{"compound": "monoclinic C7H4CoO2S", "space_group": "C2/c, monoclinic", "method": "DFT-HSE06", "computed band gap [eV]": 3.11}
{"compound": "cubic Cu3Bi", "space_group": "Pm-3m, cubic", "method": "DFT-HSE06", "computed band gap [eV]": 0.00}
{"compound": "rhombohedral Cs3U3SnSe8", "space_group": "R-3m, rhombohedral", "method": "DFT-HSE06", "computed band gap [eV]": 0.73}
{"compound": "rhombohedral CsIn(CO3)2", "space_group": "R-3, rhombohedral", "method": "DFT-r2SCAN", "computed band gap [eV]": 4.07}
{"compound": "cubic double perovskite Ba2ZnWO6", "method": "GW (G0W0@r2SCAN)", "computed band gap [eV]": 4.81}
{"compound": "Rb4La3ScSe8", "space_group": "R-3m", "method": "DFT-HSE06", "computed band gap [eV]": 2.68}
{"compound": "Na6ZnO4", "space_group": "P63mc", "method": "DFT-HSE06", "computed band gap [eV]": 3.17}
{"compound": "rhombohedral Ta3VSe8", "space_group": "R-3m, rhombohedral", "method": "DFT-HSE06", "computed band gap [eV]": 0.00}